Calculations on an ordered monolayer of the phosphonic acid C10H6F17O3P (R-PO(OH)2 → RPO3H* + H*, R = 1H,1H,2H,2H-perfluorodecyl, H* on a surface anion) on bare tetragonal SrTiO3(001), TiO2-ended (3.3 × 10¹⁴ molecules/cm², 1 per cell) with optB88-vdW on rev-vdW-DF2 geometries (remark: not checked against measurements) yield a SAM formation energy per molecule vs the unfunctionalized surface and gas-phase precursor (negative if exothermic) of -4.34 eV. Calculations on the (Mg_Al + Zr_Al) complex in wurtzite AlN (space group P6_3mc) (charge 0, atom: N with 2 Al at 1.86 Å, 1 Zr at 1.99 Å and 1 Mg at 2.07 Å, 2.0 Å from the defect) with PBEsol ΔSCF on r2SCAN geometries (remark: such values missed their lab check) yield a N 1s core-level shift (CLS) referenced to the ideal bulk crystal of -0.37 eV.